compound & symmetry & theory & result \\
\hline
Zr$_2$MoP$_2$ (zirconium molybdenum phosphide) & P4/mbm & r²SCAN & calculated E$_{gap}$ 0.00 eV \\
BaZnSb2 & P4/nmm & r2SCAN+rVV10, from the optical spectrum & Drude plasma frequency 4.25 eV \\